ZrAu2Al (space group Fm-3m) | HSE | computed band gap: 0.00 eV